La3Co (Pnma): calculated and measured properties

Band gap
- calculated, vdW-DF2: 0.00 eV
- calculated, DFT-PBEsol: 0.00 eV
- calculated, r²SCAN+SOC: 0.00 eV
- calculated, DFT-HSE06: 0.00 eV
- calculated, SOGGA: 0.00 eV
- calculated, r²SCAN+rVV10: 0.00 eV
- calculated, DFT-r2SCAN: 0.00 eV
- calculated, AM05: 0.00 eV
- experiment: 0 eV (D0_11, a metal, no gap)